formula; space group; functional; theoretical VBM–CBM gap [eV]
C11H12FIN4O3; P1, no. 1; HSE12s+SOC; 3.9
C14H18Ag2Cl4P2; C2/m, no. 12; r²SCAN+D3(BJ); 0.3